Computed values

gaseous SiMe(OEt)3⁺, doublet, cation of: triethoxy(methyl)silane
functional: ωB97X-D3(BJ)
maximum bond angle θ(O-Si-O): 117 °

gaseous Si(GeH3)(OMe)3, name: (germyl)trimethoxysilane
functional: ωB97X-D3(BJ)
maximum bond angle θ(O-Si-O): 112 °